The recoil ejection of Si(OH)2 from the surface of α-quartz SiO2(0001) with 9.7 geminal silanols per nm² (whole Si(OH)2 group kicked along the outward surface normal, 2 Si–O bonds to the surface, group's Si atom 1.00 Å below the topmost atom, 1.44 nm² cell, 0 K) was studied in r²SCAN, where its mean length of its Si-O bonds to the surface (before the kick) equals 1.62 Å, its mean Si-O bond length within the group (before the kick) equals 1.63 Å, its mean O-H bond length within the group (before the kick) equals 0.980 Å, its initial net Bader charge of the group equals 1.63 e, its initial Bader charge of the Si recoil atom equals 3.22 e and its pre-recoil average Bader net charge of the oxygen atoms bonded to it equals -1.62 e.